Calculated properties

PBEsol on HSE06 geometries run on tetragonal TiSrO3, titanium-site molybdenum, charge +1, spin 1/2, about C1 symmetry, nucleus: Mo with 6 O at 1.86 to 2.02 Å, part of the defect and with the most spin (remark: transition-metal guests' couplings missed their lab check; some of the distortion may be the host's own; the orbital term is left out, and may be large) finished: isotropic ⁹⁵Mo hyperfine coupling a = 44.5 MHz, molybdenum-95 axial hyperfine coupling b (A∥ = a + 2b) = 21.3 MHz
PBEsol on HSE06 geometries run on bixbyite In2O3 in Ia-3, Mo on In's site, charge +1, spin 1, on the In site with 6 O at a mean 2.19 Å, about C2 symmetry, nucleus: Mo with 6 O at 2.01 to 2.16 Å, part of the defect and with the most spin (remark: transition-metal guests' couplings missed their lab check; the orbital term is left out, and may be large) finished: isotropic ⁹⁵Mo hyperfine coupling a = 44.2 MHz, molybdenum-95 axial hyperfine coupling b (A∥ = a + 2b) = -7.64 MHz